First-principles data

Crystal  Space group  Functional  B<sub>0</sub> [GPa]
Ca<sub>2</sub>CdZnTe<sub>4</sub>  #82  PET-OMAD-S (machine-learned potential)  33